crystal; symmetry; system; functional; remark; result
InSbF6; #12; +1.5% uniaxial strain along [100]; r2SCAN; doubtful; mean electron effective mass 0.57 m_e
InGa6N4As3; #160; -1% biaxial strain in the (0001) plane; HSE06; -; "density of states within about 0.4 eV of the Fermi level 0.075 states/eV per atom; energy relative to the unstrained cell 2.319 meV/atom; mean in-plane stress, positive in tension -2.264 GPa"
CrTa4NbGe6; #10; -; r2SCAN; -; "density of states within about 0.4 eV of the Fermi level 0.542 states/eV per atom; spin polarisation near the Fermi level 7.92 %; shear modulus (Hill average) 60.34 GPa; Young's modulus (Hill average) 158.4 GPa; largest spin moment on one atom 3.198 μB; Poisson's ratio (Hill average) 0.313"
MnCu2Ga; #225; started as I4/mmm; MACE-MPA-0 (machine-learned potential); -; "shear modulus (Hill average) 33.84 GPa; Young's modulus (Hill average) 92.30 GPa; elastic constant C11 123.8 GPa; elastic constant C12 107.7 GPa; elastic constant C44 78.41 GPa; energy relative to the Fm-3m structure 0.00 meV/atom"
BaSc2Te4O12; #2; -; PBEsol; -; volume 16.5 Å³/atom
ordered Mg0.5Hg0.5O; #59; -; PBEsol; -; volume 12.2 Å³/atom
PdAu6Sn; #139; -; PBEsol+DMFT; -; "largest lasting moment of a d shell in the paramagnet 0.011 μB; largest instantaneous moment of a d shell 0.647 μB; mass enhancement of the quasiparticles 1.003"
GeBiSbSe4; -; sheet; sX-LDA; -; computed band gap 0.15 eV
HfScCu2Si2; P21/m; -; SG4; -; density of states within about 0.4 eV of the Fermi level 0.446 states/eV per atom
CuAgSiSSe2; #4; -; HSE06; -; volume 21.7 Å³/atom
Na2PtS2; Immm; +0.8% uniaxial strain along [010]; HSE06; -; "longest distance from Pt to its first shell of neighbours 2.349 Å; mean transverse strain -0.120 %"
Pd5Ag; #12; +1% biaxial strain in the (001) plane; HISS; -; computed band gap 0.00 eV
YGaO3; #221; on the lattice of LaGaO3; DD-RSH-CAM; -; computed band gap 5.05 eV
Tl3Ga3Se4Te2; #8; -; r2SCAN+D3(BJ); -; "density 6.477 g/cm³; mean distance to the nearest neighbour 2.555 Å; lattice constant a 16.94 Å; lattice constant b 4.041 Å; lattice constant c 12.52 Å; β of the conventional cell 123.6 °"
MgPbSn2Se4; #10; -; LDA; doubtful: it includes the strain energy of another functional's geometry; formation energy -0.60 eV/atom
ZrCu2Sn; #194; -1.2% biaxial strain in the (0001) plane; r2SCAN; -; strain normal to the (0001) plane 1.060 %
ordered GaSe0.5S0.5; #8; -; HSE06+D3; -; computed smallest direct gap 2.713 eV
NbWB2; Amm2; -; PBEsol; -; "density of states within about 0.2 eV of the Fermi level 0.367 states/eV per atom; mean Fermi velocity 5.948 10⁵ m/s"
Cs2SnCl4I2; #139; -; revTPSS; -; "reflectance at 589 nm 12.26 %; refractive index at 589 nm 2.075; extinction coefficient at 589 nm 0.070; refractive index at 193 nm 2.152; extinction coefficient at 193 nm 0.726"
arsenopyrite-type IrN2; -; -2.25% biaxial strain in the (100) plane; PBEsol; -; mean electron effective mass 1.71 m_e
LiYbAg2Sb2; #164; +3% biaxial strain in the (0001) plane; r2SCAN+SOC; -; computed band gap 0.00 eV
ZrTi5C4; P3m1; -; MACE-MPA-0 (machine-learned potential); -; lowest optical phonon at the zone centre (negative if imaginary) -50.48 cm⁻¹
Ag4SiGeS6; #8; at 2 GPa; r2SCAN; -; mean electron effective mass 0.25 m_e
BiTe2Cl4; P-1; -; PET-OMat-S+D3(BJ) (machine-learned potential); -; "shear modulus (Hill average) 4.00 GPa; Young's modulus (Hill average) 10.58 GPa; Poisson's ratio (Hill average) 0.322"